Simulation summary

formula & case & method & remark & result \\
\hline
indium zinc oxide (amorphous, 5 In per 1 Zn) & In atom (bonded to 5 O and 1 H; to 5 O without the defect; 1.94 Å from the defect) at interstitial H (charge -1; as H on metal; nearest metals In at 1.9 Å, In at 1.9 Å, In at 2.3 Å, In at 3.0 Å and Zn at 3.6 Å) & DFT-r2SCAN & not checked against measurements; a learned potential made the glass; usually not the lowest form at this charge; without the cell's charged background, about 0.2 eV higher per unit of positive charge; with the core hole its sign may differ & initial-state In 1s binding energy relative to the average for indium in the defect-free film 0.11 eV; In 1s binding energy shift without final-state effects, relative to the same atom in the absence of the defect -0.26 eV \\
diamond-structure Ge (Fd-3m) in which Mg replaces 0.781% of the atoms (N_Mg = 3.4×10²⁰ cm⁻³) & periodic array of neutral dopants, at the undoped r2SCAN lattice, no spin-orbit coupling, conduction band edge taken at L & DFT-r2SCAN & the same calculation in HSE06 missed its lab check; the band is ill-defined at some k-points & upward shift of the absorption onset energy 0.466 eV \\
amorphous multicomponent oxide with In, Ga and Zn cations in a mole ratio of 3:1:1 & Zn atom (bonded to 4 O; 3.38 Å from the defect) at an O vacancy (charge +2; the missing O was bonded to 2 In and 1 Ga; nearest metals Ga at 1.7 Å, In at 2.1 Å, In at 2.3 Å, In at 3.2 Å and Ga at 3.3 Å) & HSE06 on r²SCAN geometries & such values missed their lab check; a learned potential made the glass & ⁶⁷Zn quadrupole coupling constant (C_Q) 22.5 MHz \\
surface-bound Al(CH$_3$CH(CH$_2$)CH$_3$)2(Me-amd) on Al$_3$Sc(111) terminated by both aluminum and scandium atoms & Me-amd: N,N'-dimethylacetamidinate & optB88-vdW//rev-vdW-DF2 & the same calculation in rev-vdW-DF2 missed its lab check on binding energies & ΔG of adsorption at 200 °C and a pressure of 10 Pa, harmonic adsorbate model -0.04 eV; ΔG of adsorption at 300 °C and a pressure of 10 Pa, harmonic adsorbate model 0.30 eV \\